DFT results

With PBE+D3(BJ), we obtain for GaS (R-3m) (-2.4% biaxial strain in the (0001) plane) a hole conductivity effective mass (directional harmonic mean) of 0.415 m_e, an elastic strain energy of 11.33 meV/atom and a mean in-plane stress σ∥ (positive = tensile) of -3.445 GPa.
Calculations on GeAsSbSe4 (R3m, No. 160) with PBE+D3(BJ) (remark: doubtful) yield a density of electronic states g(E) within roughly 0.2 eV on either side of the Fermi level of 0.232 states/eV per atom.
With PBE+U, we obtain for CsNiSiO4 (P31c) a volume of 17.0 A^3/atom.
With DFT-LDA, we obtain for InPS4 (I-4, No. 82) (+3% strain along [100], no Poisson relaxation) a hole conductivity effective mass (directional harmonic mean) of 0.964 m_e.